According to LDA, rock-salt tin(II) telluride (ε = +1.5% along [111], all other strain components zero) has an energy relative to the unstrained structure of 1.498 meV per atom and a σ_uniaxial (tensile > 0) of 0.988 GPa.
According to PBEsol, CsKCu2C4 (P4/mmm) (+0.5% equibiaxial strain in (001)) has an energy relative to the unstrained structure of 0.083 meV per atom and an average in-plane normal stress (+ tensile, − compressive) of 0.202 GPa.
At the r2SCAN+rVV10 level, ε-molybdenum(VI) oxide (ε = +3% along [100], all other strain components zero) shows an energy relative to the unstrained structure of 4.470 meV per atom and a σ_uniaxial (tensile > 0) of 3.926 GPa.
According to rev-vdW-DF2, In3GaSe4 (P3m1) ([11-20] axis strained uniaxially by -2.4%) has an energy relative to the unstrained structure of 3.175 meV per atom and a σ_uniaxial (tensile > 0) of -1.476 GPa.
According to BEEF-vdW, Bi2CN2O2 (P-3m1) (+2.4% biaxial strain in (10-10), no Poisson relaxation) has an energy relative to the unstrained structure of 11.12 meV per atom and an average in-plane normal stress (+ tensile, − compressive) of 4.601 GPa.
At the EAM (force field) level, Ti5MoFe6 (Immm) (ε = +3.6% along [100], all other strain components zero) shows an energy relative to the unstrained structure of 13.50 meV per atom and a σ_uniaxial (tensile > 0) of 8.335 GPa.
According to EAM (force field), Au2Ag3 (Immm) (+5.4% [010]/[100] shear strain) has an energy relative to the unstrained structure of 7.683 meV per atom and a stress in shear of 2.720 GPa.
According to PBEsol, In7P3As3Sb (Imm2) (+3.38% [100]/[001] shear strain) has an energy relative to the unstrained structure of 3.483 meV per atom and a stress in shear of 1.187 GPa.
At the PBEsol level, AgCo4 (I4/m) (-3% biaxial strain in the (001) plane) shows an energy relative to the unstrained structure of 15.31 meV per atom and an average in-plane normal stress (+ tensile, − compressive) of -7.537 GPa.
According to SOGGA, ilmenite-type zinc metasilicate (R-3) ([0001] axis strained uniaxially by +3.6%) has an energy relative to the unstrained structure of 9.366 meV per atom and a σ_uniaxial (tensile > 0) of 9.361 GPa.
At the PET-OMat-S (machine-learned potential) level, Ta7V (Pmmm) (-1.6% equibiaxial strain in (100)) shows an energy relative to the unstrained structure of 5.232 meV per atom and an average in-plane normal stress (+ tensile, − compressive) of -3.090 GPa.
At the r²SCAN level, ScVTa2O8 (P2) (+3% biaxial strain in (001), no Poisson relaxation) (remark: doubtful) shows an energy relative to the unstrained structure of 27.14 meV per atom.
According to r2SCAN+D3(BJ), ZrSnTe4 (Cmc21) ([010] axis strained uniaxially by +1.5%) has an energy relative to the unstrained structure of 0.468 meV per atom and a σ_uniaxial (tensile > 0) of 0.335 GPa.
According to r²SCAN, SrSc2S3O (Cmc21) (+2.25% equibiaxial strain in (001)) has an energy relative to the unstrained structure of 7.009 meV per atom and an average in-plane normal stress (+ tensile, − compressive) of 2.526 GPa.
At the ADP (force field) level, Nb (Im-3m) (+1.6% biaxial strain in the (110) plane, other dimensions held) shows an energy relative to the unstrained structure of 8.836 meV per atom and an average in-plane normal stress (+ tensile, − compressive) of 4.544 GPa.
At the GFN1-xTB (tight binding) level, Ru7Co (Fm-3m) (-0.8% equibiaxial strain in (001)) shows an energy relative to the unstrained structure of 1.824 meV per atom and an average in-plane normal stress (+ tensile, − compressive) of -3.287 GPa.
According to MACE-MPA-0 (machine-learned potential), La3TiAl2O9 (P-3m1) (+3% biaxial strain in the (11-20) plane, other dimensions held) has an energy relative to the unstrained structure of 28.39 meV per atom and an average in-plane normal stress (+ tensile, − compressive) of 12.32 GPa.
According to GFN1-xTB (tight binding), face-centered cubic rhodium metal ([110] axis strained uniaxially by +2%) has an energy relative to the unstrained structure of 4.052 meV per atom and a σ_uniaxial (tensile > 0) of 3.606 GPa.
At the PET-MAD-S 1.6 (machine-learned potential) level, Ca2TiRh3 (R-3m) (+3.6% biaxial strain in (11-20), no Poisson relaxation) shows an energy relative to the unstrained structure of 35.52 meV per atom and an average in-plane normal stress (+ tensile, − compressive) of 8.054 GPa.
According to PET-OMat-S (machine-learned potential), Zr2FeSi2 (C2/m) (-1% uniaxial strain along [001]) has an energy relative to the unstrained structure of 1.054 meV per atom and a σ_uniaxial (tensile > 0) of -2.142 GPa.
According to r²SCAN, Mg3Pb4S7 (R-3m) (+0.75% [1-100]/[0001] shear strain) has an energy relative to the unstrained structure of 0.192 meV per atom and a stress in shear of 0.355 GPa.
According to LDA, tungsten(VI) oxytetrabromide (I4) (-2.25% equibiaxial strain in (001)) (remark: doubtful) has an energy relative to the unstrained structure of 4.268 meV per atom and an average in-plane normal stress (+ tensile, − compressive) of -1.273 GPa.
According to GFN1-xTB (tight binding), In5GaP6 (P3m1) (+2% equibiaxial strain in (0001)) has an energy relative to the unstrained structure of 7.996 meV per atom and an average in-plane normal stress (+ tensile, − compressive) of 2.428 GPa.
According to MEAM (force field), 4H hexagonal elemental silver ([11-20] axis strained uniaxially by -2%) has an energy relative to the unstrained structure of 2.312 meV per atom and a σ_uniaxial (tensile > 0) of -2.316 GPa.